At the SevenNet-l3i5+D3(BJ) (machine-learned potential) level, Mg3O4Zn (Pm-3m, #221) shows a volume of 9 Å³/atom.